First-principles data

crystal  space group  system  theory  result
Sc6AsPS4  Pmmn  2 + 2 superlattice  DFT (r2SCAN)  density 3.777 g/cm³; mean distance to the nearest neighbour 2.624 Å; lattice constant a 3.742 Å; lattice constant b 5.273 Å; lattice constant c 22.45 Å; mean distance from As to its 6 nearest neighbours 2.655 Å
NbGeO4  No. 113  2/2 SL  DFT (r2SCAN)  formation energy -2.27 eV/atom